* interstitial H at the interface between SiO₂ and Si₀.₇₅Ge₀.₂₅(110) strained to the Si lattice, 9.5 Å into Si₀.₇₅Ge₀.₂₅ from interface 2, Si coordination 2 (charge +1) and 1 (charge -1): HISS (remark: one site in one model; shallow levels aren't counted) charge state with minimum formation energy at the Si₀.₇₅Ge₀.₂₅ VBM 1 e, q(E_F = E_CBM), Si₀.₇₅Ge₀.₂₅ -1 e